First-principles data

| Crystal | Space group | Method | Mean atomic volume [Å^3/atom] |
|---|---|---|---|
| Cs2NiTe2 | Immm | r2SCAN+rVV10 | 36 |